DFT results

MgAu3 in P63/mmc was studied in GGA-PBE, where its frequency of the lowest Γ-point optical mode (negative values denote imaginary frequencies) equals 52.77 1/cm.